HSE06 (partly with r2SCAN force constants) + T-matrix and Boltzmann transport gives Mo on Si's site in 3C-SiC (space group F-43m) (charge +2, no free-carrier scattering, 1e20 defects/cm³, 300 K, relaxation-time approximation) (remark: the same calculation in r2SCAN missed its lab check on dopants that give free carriers; the defect's scattering is probably a little low; may not be converged in the phonon mesh; from a small supercell, whose images affect the defect strongly) a frequency below which phonons contribute 50% of κL of 2.1 THz and a phonon mean free path at 50% cumulative thermal conductivity of 2400 nm.